antiferrodistortive TiSrO3, molybdenum substitutional on titanium, charge -1, spin 3/2, about C4h symmetry, nucleus: Mo with 6 O at 2.02 Å, part of the defect and with the most spin | HSE (remark: not checked against measurements; some of the distortion may be the host's own) | eQV_zz/h for ⁹⁵Mo -0.07 MHz
bixbyite In2O3 (Ia-3), Ga on In's site next to Mo on In's site, charge +2, spin 1/2, on the In site with 6 O at a mean 2.19 Å and the In site with 6 O at a mean 2.19 Å, about C1 symmetry, nucleus: Mo with 6 O at 1.82 to 2.21 Å, part of the defect and with the most spin | r²SCAN on HSE06 geometries (remark: not checked against measurements) | eQV_zz/h for ⁹⁵Mo -2.59 MHz
ZnO, molybdenum substitutional on zinc, charge +3, spin 1/2, about Cs symmetry, nucleus: Mo with 5 O at 1.79 to 2.16 Å, part of the defect and with the most spin | HSE (remark: not checked against measurements) | eQV_zz/h for ⁹⁵Mo -5.69 MHz | EFG asymmetry (Vxx − Vyy)/Vzz 0.40